We ran HSE06 on r2SCAN+rVV10 geometries on Ce-alloyed polar Pca2₁ ZrO₂ with Ce on 6.25% of cation sites (uniform cation-plane-crossing switching path through Pbcm (oxygen crosses), (111) film, ε_biax = +3%, one quasirandom Zr₃₀Ce₂O₆₄ cell) and found that its computed bandgap energy (at the transition state) is 3.75 eV. When the reaction Mo(PhEt)2 → Mo(PhEt)* + PhEt* (Mo(PhEt)2 = bis(ethylbenzene)molybdenum) at a full inhibitor layer of butylphosphonic acid (bound by BuPO3H2 → PC4H10O3* + ½ H2; 5.6 per nm²), less one molecule per cell, on clean TiN(100) (1.78 nm² supercell) is calculated with optB88-vdW//r2SCAN+rVV10 (remark: not checked against measurements; a structure isn't fully relaxed; a surface atom is drawn up, over an unknown barrier; its electronic state is in doubt; the top may be a constrained point on the way into the layer), the ETS − E(separated reactants) is 7.54 eV and the change in transition-state energy on inhibition, inhibited minus uninhibited, most favourable site on each surface is 7.70 eV. When an O atom (of a hydroxyl; neighbours Zn at 1.94 Å (which has 4 O), Ga at 1.96 Å (5 O), Zn at 2.23 Å (5 O); H at 0.978 Å; 0.98 Å from the defect) at interstitial H (charge +1; as a hydroxyl; nearest metals Ga at 2.3 Å, Zn at 2.4 Å, Ga at 2.5 Å, Zn at 2.7 Å and Ga at 2.9 Å) in In-Ga-Zn oxide (amorphous, 1:2:1 metal atomic ratio) is calculated with HSE06 ΔSCF on r2SCAN geometries (remark: a learned potential made the glass; without the cell's charged background, about 0.2 eV higher per unit of positive charge), the O 1s binding energy relative to the average for oxygen in the defect-free film is 1.95 eV. We ran RPBE + dilute-defect thermodynamics with r2SCAN vibrations on an Al interstitial in tetragonal copper dialuminide (I4/mcm, No. 140) (most stable open-site configuration found, dumbbells excluded) (remark: not checked against measurements) and found that its base-10 logarithm of the equilibrium number of defects per lattice site at 400 °C in the stoichiometric compound is -11.7, its base-10 logarithm of the equilibrium number of defects per lattice site at 400 °C in off-stoichiometric material with 0.2 at.% excess aluminum is -11.3 and its base-10 logarithm of the equilibrium number of defects per lattice site at 400 °C in off-stoichiometric material with 0.2 at.% excess copper is -12.1.